Simulation summary

compound, symmetry, theory, bulk modulus [GPa]
BaNiC2, P4/mmm, r2SCAN, 64
Li3OsAl2, P4/nmm, r2SCAN, 42